Simulation summary

DFT-r2SCAN run on Mg2Cd2Hg2Te3S3 (C2, No. 5) finished: transverse sound velocity v_t of the polycrystalline aggregate = 1.678 km s⁻¹, Debye temperature from elastic constants = 182.2 K
WC run on Ag2ScInS4 (I-4) finished: transverse sound velocity v_t of the polycrystalline aggregate = 1.449 km s⁻¹, Debye temperature from elastic constants = 170.8 K
DFT-r2SCAN run on InGa3Al4As8 (R3m) finished: transverse sound velocity v_t of the polycrystalline aggregate = 3.071 km s⁻¹, Debye temperature from elastic constants = 354.4 K
DFT-r2SCAN run on Ga2SSe2 (Imm2) finished: transverse sound velocity v_t of the polycrystalline aggregate = 2.233 km s⁻¹, Debye temperature from elastic constants = 254.3 K